First-principles data

Within DD-PBE0 on HSE06 geometries, Al on Zr's site next to interstitial H in monoclinic ZrO2 [P21/c] (charge -1, spin 1/2, about C1 symmetry, nucleus: Zr with 7 O at 2.07 to 2.32 Å, 3.32 Å from the atom with the most spin) (remark: hardly checked against measurements for such a metal; this charge is never the stable one; the orbital term is left out, and may be large; the isotropic part lacks core polarization) is found to have an axial ⁹¹Zr hyperfine coupling b (A∥ = a + 2b) of -2.33 MHz.